[r²SCAN+D3(BJ)] monoclinic ReWTaS6 (space group Cm), 2D sheet, 1 ML: E_vac − E_VBM = 5.87 eV
[PBE0@PBE] BaSrZr2O6 (space group I-42m), (100) surface, 5.8 Å film: E_vac − E_VBM = 6.64 eV
[GGA-PBEsol] antifluorite Mg2Ge, (111) face, 3.7 Å slab: E_vac − E_VBM = 3.54 eV
[rMS-RPBEl] orthorhombic Al5NP3As (space group Imm2), (100) face, 5.6 Å slab: E_vac − E_VBM = 4.95 eV
[GGA-PBEsol] rhombohedral Al4CdAs4Se (space group R3m), (11-20) face, 8.1 Å slab: E_vac − E_VBM = 5.47 eV
[r²SCAN+rVV10] trigonal Ti2CeO6 (space group P-31m), (10-11) face, 13.0 Å slab: E_vac − E_VBM = 7.34 eV
[TM] tetragonal ZnBeTe2 (space group I-42d), (110) face, 6.2 Å slab: E_vac − E_VBM = 5.44 eV
[r²SCAN] monoclinic Bi2CaO4 (space group C2/m), (001) face, 6.1 Å slab: E_vac − E_VBM = 5.72 eV